Calculated properties

Crystal; Symmetry; Theory; τe at 2 eV (G₀W₀) [fs]; G0W0 electron inelastic mean free path at 2 eV [nm]; G0W0 electron inelastic mean free path at 5 eV [nm]; hot-hole lifetime at 2 eV (G0W0) [fs]; Inelastic scattering length of holes at 2 eV in the G0W0 approximation [nm]
Ni1 Rh3; P6_3/mmc; G0W0@r2SCAN; 4.0; 3.94; 2.0; 2.9; 0.7
Cu2 Ga1 Sr1; R-3m; G0W0@r2SCAN; 4.6; 3.1; 0.9; 6.5; 3.4
B2 PtAl; Pm-3m; G0W0@r2SCAN; 11.9; 11.3; 4.2; 5.7; 5.4
molybdenum triboride; R-3m; G0W0@r2SCAN; 9.2; 4.0; 1.2; 16.3; 5.3